Simulation summary

DFT (PBEsol) predicts that TiMoSi4C6 (Pmm2) has an atomic volume of 11.1 A^3/atom.

DFT (PBEsol) gives TiSi2C3 (P3m1) (remark: without LO-TO splitting) a highest phonon wavenumber at q = 0 (without LO–TO splitting) of 871 1/cm.